First-principles data

formula; case; functional; remark; result
a free-standing (001) film of 6 cation layers cut from monoclinic (P21/c) HfO2; with 2 HCl taken up on each face per 26 Å² cell; PBEsol on r2SCAN+rVV10 geometries; not checked against measurements; "specific surface energy (mean of both faces, relative to the crystal and free HCl at 0 K) -0.12 J/m²; energy with respect to the bulk monoclinic (P21/c) phase and isolated HCl at 0 K -32.4 meV per cation; ΔE_ads per HCl vs. the bare slab (exothermic if negative) -1.495 eV"
a free-standing (100) film of 6 cation layers cut from antipolar orthorhombic (Pbca) ZrO2; indexed on a 10.1 × 5.3 × 5.1 Å cell, with 2 HCl taken up on each face per 27 Å² cell; PBEsol on r2SCAN+rVV10 geometries; not checked against measurements; "specific surface energy (mean of both faces, relative to the crystal and free HCl at 0 K) -0.29 J/m²; energy with respect to the bulk monoclinic (P21/c) phase and isolated HCl at 0 K -38.7 meV per cation; energy of the parent bulk crystal relative to the bulk monoclinic (P21/c) phase 41.0 meV per cation; ΔE_ads per HCl vs. the bare slab (exothermic if negative) -1.680 eV"